Pca2_1 Hf0.5Zr0.5O2 (011) slab in vacuum (6 cation layers), polarized along c, alternating planes of hafnium and zirconium, F⁻ attached to the positive face and fluorine substituted for oxygen on the negative face, 1 of each per 37 Å² by r2SCAN+rVV10 (remark: not checked against measurements) -> surface stress component parallel to the 5.25 Å lattice vector (positive = tensile) -0.25 N/m, surface stress perpendicular to the 5.25 Å cell edge (tensile positive) 3.91 N/m, magnitude of the surface shear stress along the 5.25 Å cell edge 0.15 N/m
second transition state in the aqueous cleavage of the W-O bond of WO2(OH)-OWO2OH (a cluster model of WO3) by HF2⁻ with NH4⁺, 3 further explicit waters, etchant at 1 mol/L, its parts already together, a path on which the metal first binds the new group; at this point: W-F forms and H transfer by ωB97M-V/SMD//B3LYP-D4 -> bond order (Wiberg) of the W–O linkage to the departing fragment 0.76, intrinsic atomic orbital partial charge on the central tungsten atom 2.15 e, intrinsic atomic orbital (IAO) charge of the departing oxygen -0.84 e
dissociation of adsorbed CH3C(CH)CHC(CH3)CH2O into adsorbed CH3C(C)CHC(CH3)CH2O and H on Ru(10-11) by RPBE//rev-vdW-DF2 -> activation barrier relative to the adsorbed reactant 0.43 eV
atomic H on O-precovered Mo(110) (15.2 O/nm²), 1.12 nm² surface supercell by rev-vdW-DF2 (remark: this method missed its lab check on clean surfaces; the surface itself rearranges) -> H2(g)-referenced formation energy 0.18 eV, adsorption energy penalty vs. the clean surface (positive = weaker binding) 0.89 eV